Computed values

## alpha′-CoFe
r2SCAN meta-GGA results
magnetic moment per atom: 2.38 Bohr magnetons per atom
experiment: saturation moment per atom = 2.42 μB (ordered alloy)

## LuCuNBr (P3m1, No. 156)
DFT (PBEsol) results
remark: without LO-TO splitting
maximum zone-center phonon frequency (no LO-TO splitting): 615 1/cm